* Si(100)-(2×1), with one F on each dimer atom, etch step (*Si)GeF3 + F(g) → *Si• + GeF4(g) (F• breaking the last Ge-Si back bond, from the Ge side; once the site has reacted with 2 F2; Ge in place of the reacting Si atom), 1.18 nm² cell: HSE06-D3(BJ)//r²SCAN+rVV10 with a ωB97M-V cluster correction (remark: not checked against measurements) ΔEr from isolated reactants to desorbed products -2.75 eV
* bare Ir(111) surface, I atom (in HfI3; bonded to Hf, and to Ir of the surface; one of 3 alike) of reacted HfI4 (split into HfI3 (on Ir) and I (on Ir)), coverage = 0.98/nm2: RPBE ΔSCF on r²SCAN+rVV10 geometries (remark: not checked against measurements; other products may be lower) I 3d5/2 binding energy shift relative to I bonded to Hf in gas-phase HfI4 (work function of the adsorbate-free surface added) -1.40 eV
* Al(CH3)2Cp adsorbed on Al/Sc-terminated Al3Sc(111): optB88-vdW//rev-vdW-DF2 (remark: the same calculation in rev-vdW-DF2 missed its lab check on binding energies) harmonic ΔG_ads at 200 °C, 10 Pa -0.01 eV, harmonic ΔG_ads at 300 °C, 10 Pa 0.28 eV, harmonic ΔG_ads at 400 °C, 10 Pa 0.57 eV
* Co_Al at the (211) twin boundary in θ-CuAl2, one solute per 0.74 nm² of boundary area: PBEsol (remark: not checked against measurements) Rice-Wang change in cleavage work per impurity atom (negative when embrittling), impurity at its minimum-energy site on either cleaved surface 0.08 eV
* decomposition step of surface-bound cyclic CH(CH3)CH2CH2CH2CH2 to cyclic C(CH3)CH2CH2CH2CH2 plus adsorbed H on Rh(111): harmonic transition-state theory on RPBE//rev-vdW-DF2 (remark: the reactant is unbound in this method, so this means little) log10 of the rate constant of the forward reaction in s⁻¹ at 200 °C 0.8, log10 of the rate constant of the forward reaction in s⁻¹ at 300 °C 2.8, log10 of the rate constant of the forward reaction in s⁻¹ at 400 °C 4.2
* non-crystalline SiCN hydrogenated to 39 at.% H (cell formula Si36N22C28H54), reaction Si-H + NH3 → Si-NH2 + H2 of one molecule with one Si-H bond, at one 1.49 Å bond picked as typical, with the attacked Si bonded to 1 H and 3 C, and the leaving H to 1 Si, in the product: r²SCAN+rVV10 (remark: the glass is a bond-switching model) Si–N_mol distance at the attacked Si 1.73 Å
* 180° domain wall on (010) in polar orthorhombic (Pca21) ZrO2, with the tetragonal pattern reversed and the polar layers in register, which is locally Pbca, strained across the polar axis by 0% along a and +1.5% along b: r²SCAN+rVV10 Zr mean bond length (domain interior) 2.167 Å, ⟨d(Zr)⟩ at the DW 2.165 Å, mean Zr bond length at the transition state for domain-wall motion 2.207 Å
* Sn-doped tetragonal ZrO2 (P42/nmc) with 18.8% of the cation sites substituted, 0 GPa, Zr26Sn6O64 quasirandom supercell, single configuration: HSE06 on r²SCAN+rVV10 geometries (remark: the same calculation in r2SCAN+rVV10 missed its lab check) energy difference from the polar Pca2_1 phase, E − E(Pca2_1) 20.7 meV per formula unit
* 5-fold site on the GaF3(01-12) surface, reaction Ga* + 3 F* + NH3(g) → Ga vacancy + GaF3(NH3)(g) at a top Ga atom (originally bonded to 5 F), cell area 2.01 nm²: ωB97M-V//r²SCAN+rVV10 (remark: not checked against measurements) overall reaction energy per removed atom 2.89 eV
* gaseous SOF3⁺, singlet, cation of: trifluorooxosulfur: ωB97X-D3(BJ) zero-point energy EZP 0.431 eV, lowest harmonic wavenumber ν̃_min 368 cm⁻¹, maximum harmonic wavenumber ν̃_max 1576 cm⁻¹
* *(CH3)2NNH2 + *O → *CH3N(CH2)NH2 + *OH on Ru(0001): RPBE//rev-vdW-DF2 (remark: not checked against measurements) reaction energy with each species adsorbed separately 0.36 eV
* reaction W(N(CH3)2)2* → W(CH3NCH2)(N(CH3)2)* + H* on Si-terminated tetragonal WSi2(112): r²SCAN+rVV10//rev-vdW-DF2 (remark: the same calculation in rev-vdW-DF2 missed its lab check) intrinsic activation energy of the surface step, from the adsorbed reactant 0.97 eV
* a-In-Ga-O (cation ratio In:Ga = 1:5), O atom (bonded to 1 In and 2 Ga; 3.16 Å from the defect) at interstitial H (charge +1; as a hydroxyl; nearest metals In at 2.4 Å, Ga at 2.5 Å, In at 2.6 Å, Ga at 3.0 Å and Ga at 3.4 Å): HSE06 on r²SCAN geometries (remark: such values missed their lab check; a learned potential made the glass) nuclear quadrupole coupling constant C_Q of ¹⁷O 4.22 MHz
* the gas-phase reaction Ru(hfac)2(CO)2 → Ru(hfac)2(CO) + CO, hfac: hexafluoroacetylacetonate: a collision-limit estimate on PBE0-D3(BJ) with Lindemann falloff (remark: not checked against measurements) log10(k_max / s⁻¹) at 300 °C in 100 Pa N2, with k_max an upper bound on the rate constant 1.7
* 2H-WSe2, tantalum-nitrogen pair (Ta_W–N_Se), 2H polytype, at the measured lattice, charge -1, Cs symmetry, local vibrational mode: the 3rd highest of 4: RPBE harmonic vibrational wavenumber 536 cm⁻¹
* amorphous oxide with a metal composition of In:Ga:Zn = 4:1:1, In atom (bonded to 6 O; 2.84 Å from the defect) at interstitial H (charge -1; as a hydroxyl; nearest metals Zn at 2.5 Å, In at 2.8 Å, In at 2.8 Å, Ga at 3.0 Å and Ga at 3.1 Å): r²SCAN (remark: such values missed their lab check, which had only other elements; a learned potential made the glass; it may ionize in a larger cell; metals trap two of the electrons, and in HSE06 such forms are almost never as stable as charge +1) C_Q (e²qQ/h) of ¹¹⁵In 278 MHz, quadrupolar asymmetry 0.72
* interstitially incorporated Ru in amorphous Si2N2O, in charge state 0, mean value across supercells: PBEsol on r²SCAN geometries (remark: not checked against measurements; a learned potential made the glass; the guest binds to a flaw of the glass in some cells) barrier for 10 Å migration out of its deepest site 3.03 eV
* 4H-SiC, fluorine-fluorine pair (F_i–F_i), 4H polytype, charge -1, spin 1/2, about Cs symmetry, nucleus: Si with 4 C at 1.85 to 1.89 Å, 4.41 Å from the atom with the most spin: PBEsol on HSE06 geometries (remark: this charge is never the stable one) ∫(ρ↑ − ρ↓) dV over the atom's Voronoi cell 0.006 electrons
* N-for-Mo substitution in a freestanding monolayer of MoSi2N4: rev-vdW-DF2 (remark: such values missed their lab check) transition level ε(1+/0) measured from the VBM 0.01 eV, transition level ε(1+/0) measured down from the CBM 1.76 eV, (+1/0) charge transition level relative to the vacuum level -5.57 eV, transition level ε(0/1−) measured from the VBM 0.94 eV, transition level ε(0/1−) measured down from the CBM 0.83 eV, (0/-1) charge transition level relative to the vacuum level -4.64 eV
* product complex of the gas-phase ligand exchange Ti(N(CH3)2)4 + AlH(CH3)2 → TiH(N(CH3)2)3 + Al(N(CH3)2)(CH3)2, spin multiplicity 1: ωB97X-D3(BJ) Ti–N distance (bond broken in the reaction) 2.22 Å, Mayer bond order of the Ti–N bond broken in the reaction 0.45, Al–H distance (bond broken in the reaction) 3.95 Å, Mayer bond order of the Al–H bond broken in the reaction 0.00, r(Ti–H) for the bond made in the reaction 1.70 Å, Mayer bond order of the Ti–H bond formed in the reaction 0.98
* amorphous In-Zn oxide (In:Zn = 1:1), O atom (neighbours Zn at 1.98 Å (which has 4 O), In at 2.10 Å (6 O), In at 2.13 Å (6 O), In at 2.51 Å (6 O); H at 2.16 Å; 2.16 Å from the defect) at interstitial H (charge 0; as H on metal; nearest metals Zn at 1.7 Å, In at 2.2 Å, Zn at 2.3 Å, In at 2.6 Å and Zn at 2.9 Å): LAK on r²SCAN geometries (remark: a learned potential made the glass; the structure isn't a minimum in HSE06; this form is never the stable one in HSE06) atomic s spin population ρs in the PAW sphere 0.004 electrons, α minus β p-electron population in the atom's PAW sphere 0.137 electrons
* Cu2O(100) with 5.6×10¹⁴ cm⁻² bridging OH (copper native oxide model), reaction [C4H9S]* + MoCl5 → Cl* + [C4H9S]MoCl4 at a full inhibitor layer of butanethiol (bound by BuSH + OH* → C4H9S* + H2O; 5.6 per nm²), 1.43 nm² supercell, gas pressure 10 Pa: transition-state theory on optB88-vdW//r²SCAN+rVV10 (remark: not checked against measurements; a higher saddle may lie on the way; a surface atom is drawn up, over an unknown barrier; from a constrained structure, not a true saddle; includes a rearrangement of the surface; the top may be a constrained point on the way into the layer; with estimated vibrations) log10 of the fraction of impinging molecules that react at 400 °C -20.5
* aqueous conversion of [HfF(OH)4(H2O)2]⁻ (capped trigonal prismatic, singlet) to [HfF(OH)4(H2O)]⁻ (octahedral, singlet), stoichiometry completed with H₂O(l): ωB97M-V/SMD//B3LYP-D4 with 12 explicit outer waters and a learned potential's vibrations (remark: not checked against measurements; unsure by about 10 kJ/mol) standard Gibbs energy change (ΔG°, 25 °C) 4.0 kJ mol⁻¹
* Ni on S's site in free-standing monolayer 2H-MoS2: r²SCAN+rVV10 preferred charge state when the Fermi level lies at the middle of the band gap 0.00 e